Simulation summary

According to r2SCAN, a Zn atom (bonded to 5 O; 2.84 Å from the defect) at interstitial H (charge -1; as H on metal; nearest metals Ga at 1.6 Å, Zn at 2.5 Å, Zn at 2.8 Å, Ga at 3.1 Å and Ga at 3.2 Å) in amorphous phase of InGaZnO<sub>4</sub> (270 K/ps quench) (remark: such values missed their lab check; a learned potential made the glass; usually not the lowest form at this charge) has a quadrupole coupling C_Q of ⁶⁷Zn of -24.1 MHz and a field-gradient asymmetry η of 0.82.